First-principles data

crystal & system & functional & remark & ferroelectric switching barrier [meV per formula unit] & relative energy of the reversed state (initial state = 0, dopants not redistributed) [meV per formula unit] & half the switched polarization along c [μC/cm2] \\
\hline
HfO$_{2}$:Y (Pca2₁, 6.25% cation-site substitution, 1.56% of O sites vacant for charge balance) & film orientation (001), biaxial strain -2%, one Hf$_{30}$Y$_{2}$O$_{63}$ SQS, switching path: uniform, polar ↔ spacer layer swap & r2SCAN+rVV10 & not checked against measurements & 70.3 & 22.9 & 55.1 \\